Simulation summary

compound; space group; system; functional; result
orthorhombic Mg₅S₃TeSe; Imm2; -; HSE; mean distance from Te to its 6 nearest neighbours 2.843 Å
TaW7; Pm-3; Mn substituting for W (14-fold site), 3.57% Mn; HSE; density of states within about 0.4 eV of the Fermi level 0.422 states/eV per atom
monoclinic ScGe (scandium monogermanide); C2/c; tin on the germanium site, 1-in-14 replacement; r²SCAN; "lattice constant a 4.029 Å; lattice constant b 10.15 Å; lattice constant c 3.795 Å; mean distance from the doped site to its 9 nearest neighbours 2.896 Å; change in volume per atom 1.778 %"
ZrAuZn2; F-43m; -; GGA-PBEsol; lowest optical phonon at the zone centre (negative if imaginary) 116.6 cm⁻¹